Simulation summary

Task: estimate the r²SCAN+rVV10 result for BaBi4O6Cl2 (space group I4/mmm).
Answer: field gradient Vzz at Bi -30.33 10²¹ V/m², asymmetry η of the gradient at Bi 0.00 and frequency of ²⁰⁹Bi's highest NQR line 51.6 MHz